Calculated properties

C54 titanium digermanide, (001) face, 11.0 Å thick film
functional: optB88-vdW
remark: doubtful: it includes the strain energy of another functional's geometry
surface energy: 1.54 J/m^2

Al3BN4 [P-43m]
functional: DFT-PBE
average high-frequency dielectric constant: 4.816

In3P2Sb [Imm2], (010) face, 12.9 Å thick film
functional: DFT-PBE
IP: 4.64 eV

Si2N2O [Cmc21], B substituting for Si, 1 in 12
functional: DFT-PBE
calculated width of the largest electronic gap close to E_F: 4.807 eV
calculated electronic gap between occupied and empty levels: 0.039 eV

δ-SnAu, (11-20) face, 6.5 Å thick film
functional: DFT (LDA)
average nearest-neighbour interatomic distance: 2.773 angstrom
distance between the top and bottom atomic planes of the slab: 4.311 angstrom
minimum distance between any two atoms: 2.737 angstrom

Th3YN4 [Pm-3m]
functional: PET-MAD-S 1.6 (machine-learned potential)
volume per atom: 16.4 Å^3/atom

nitratine (nitrate of soda), neutral interstitial N (N_{i}), 30-atom supercell, referenced to the pure elements
functional: r2SCAN+D3(BJ)-ATM
remark: doubtful: it includes the strain energy of another functional's geometry
defect formation energy: 2.38 eV

orthorhombic lanthanum gallium oxide, (001) face, 11.0 Å thick film
functional: DFT-PBEsol
surface energy: 1.25 J/m^2

AlB2N2P [Imm2], (100) surface, 5.3 Å film
functional: DFT-r2SCAN
remark: doubtful: it includes the strain energy of another functional's geometry
surface energy: 0.52 J/m^2

diamond cubic Si [Fd-3m], (110) surface, 13.6 Å film, hydrogen-capped
functional: DFT-r2SCAN
remark: doubtful: it includes the strain energy of another functional's geometry
surface energy referenced to the bulk and molecular H2: 0.149 J/m^2

Al3InAs4 [I4/mmm], (100) face, 8.1 Å thick film
functional: DFT-PBEsol
electronic density of states near the Fermi level (within about 0.2 eV): 0.536 states/eV per atom

rutile GeO2 [P42/mnm], (001) surface, 5.8 Å film
functional: DFT-PBE
average nearest-neighbour interatomic distance: 1.819 angstrom
distance between the top and bottom atomic planes of the slab: 6.386 angstrom
minimum distance between any two atoms: 1.819 angstrom

Cu2Co [Fm-3m], (110) face, 9.8 Å thick film
functional: MEAM (force field)
surface energy: 0.92 J/m^2

CSi3 [R3m], As-for-C substitution (AsC), 1 out of 7
functional: DFT-PBE
remark: doubtful: it includes the strain energy of another functional's geometry
substitution energy E_sub: -0.61 eV

GeSi3C3Sn [Pmm2]
functional: DFT-r2SCAN
unit cell dimension a: 3.332 angstrom
b-axis length: 6.803 angstrom
lattice constant c: 4.912 angstrom
mass density: 4.647 g/cm3
average nearest-neighbour interatomic distance: 1.978 angstrom
average distance between Si and its 2 nearest neighbours: 1.914 angstrom

SnGeSeS3 [Pm]
functional: r2SCAN+D3(BJ)
m_e*: 0.47 m0